Simulation summary

We ran GGA-PBEsol on Fe2Co3Pt7Mn2 (#99) and found that its net magnetic moment μ is 1.51 Bohr magnetons per atom.
When RbEuBr3 (#63) is calculated with PBE+U, the net magnetic moment μ is 1.40 Bohr magnetons per atom.
We ran DFT-LDA on CoPdGe (#189) (on the lattice of IrPdGe) and found that its net magnetic moment μ is 0.27 Bohr magnetons per atom.
We ran DFT-LDA on WVS2Se2 (#156) (+3% biaxial strain in the (0001) plane) and found that its net magnetic moment μ is 0.10 Bohr magnetons per atom.
When NdLa (R-3m) (+0.75% biaxial strain in the (0001) plane) is calculated with GGA-PBEsol, the net magnetic moment μ is 2.05 Bohr magnetons per atom.
When Mn2P2O7 (#12) (started as C2/m) is calculated with DFT-LDA, the net magnetic moment μ is 0.91 Bohr magnetons per atom.
When Pb2RuNbO6 (P4/mmm) (at 1.5 GPa) is calculated with SCAN, the net magnetic moment μ is 0.10 Bohr magnetons per atom.
We ran GGA-PBEsol on Hf2TaTiO8 (#25) and found that its net magnetic moment μ is 0.06 Bohr magnetons per atom.
We ran GGA-PBE on Ta2Tc3Fe (#194) and found that its net magnetic moment μ is 0.00 Bohr magnetons per atom.
We ran DFT-LDA on VHfSSe3 (P3m1) (+2% uniaxial strain along [11-20]) and found that its net magnetic moment μ is 0.16 Bohr magnetons per atom.
We ran GGA-PBE on BaSrDyNbO6 (#216) and found that its net magnetic moment μ is 0.50 Bohr magnetons per atom.
When LiMnO2 (#59) (+1% biaxial strain in the (010) plane) is calculated with GGA-PBEsol, the net magnetic moment μ is 0.00 Bohr magnetons per atom.
When Ti4CrFe2Ir (R3m) is calculated with r²SCAN, the net magnetic moment μ is 0.08 Bohr magnetons per atom.
We ran PBE+U on NaLi2VO4 (Pmn21) and found that its net magnetic moment μ is 0.00 Bohr magnetons per atom.
When a 2D sheet of VSe2 (-1% biaxial strain in its plane) is calculated with GGA-PBEsol, the net magnetic moment μ is 0.30 Bohr magnetons per atom.
When Gd2AlGe6 (#12) is calculated with PBE+U, the net magnetic moment μ is 0.00 Bohr magnetons per atom.
When KLaHfRuO6 (#216) is calculated with WC, the net magnetic moment μ is 0.19 Bohr magnetons per atom.
We ran GGA-PBE on LuCo3B2 (#191) (on the lattice of ScCo3B2) and found that its net magnetic moment μ is 0.00 Bohr magnetons per atom.
When Mg4VN4 (#215) (+2.4% biaxial strain in the (110) plane, other dimensions held) is calculated with HSE, the net magnetic moment μ is 0.11 Bohr magnetons per atom.
We ran r²SCAN on Mn11HgO16 (#5) and found that its net magnetic moment μ is 0.18 Bohr magnetons per atom.
When Sr2NbRuO6 (#87) is calculated with RPBE, the net magnetic moment μ is 0.10 Bohr magnetons per atom.
When MnCoO3 (R-3) is measured, the saturation moment per atom is 0.144 μB (ilmenite, extrapolated to 0 K and infinite field). We ran r²SCAN on ilmenite MnCoO3 and found that its net magnetic moment μ is 0.00 Bohr magnetons per atom.
We ran GGA-PBE on Ba2CoMoO6 (#123) and found that its net magnetic moment μ is 0.28 Bohr magnetons per atom.
As measured, CoFe (Pm-3m) has a saturation moment per atom of 2.4 μB (nearly complete atomic order). When CoFe (R-3m) is calculated with GGA-PBEsol, the net magnetic moment μ is 2.06 Bohr magnetons per atom.
We ran r²SCAN on Pt2MnGa (Fm-3m) and found that its net magnetic moment μ is 1.11 Bohr magnetons per atom.
When Fe6CoNi (P4/mmm) (on the lattice of Fe6PtNi) is calculated with WC, the net magnetic moment μ is 2.22 Bohr magnetons per atom.
When a sheet of CoCrCl6 (on the lattice of TiCrCl6) is calculated with GGA-PBEsol, the net magnetic moment μ is 0.38 Bohr magnetons per atom.
When TiVP2 (#44) (+2.4% biaxial strain in the (010) plane) is calculated with GGA-PBE, the net magnetic moment μ is 0.10 Bohr magnetons per atom.
When FePt2Ni (#123) (at 4.5 GPa) is calculated with r²SCAN, the net magnetic moment μ is 1.28 Bohr magnetons per atom.
We ran BLYP on Ru3Co (#25) (on the lattice of Ru3Rh) and found that its net magnetic moment μ is 0.21 Bohr magnetons per atom.
When CoPt2Ni (#65) is calculated with GGA-PBE, the net magnetic moment μ is 0.85 Bohr magnetons per atom.
When FeI3O9 (#173) is calculated with optB88-vdW (remark: not the ground state; doubtful), the net magnetic moment μ is 0.38 Bohr magnetons per atom.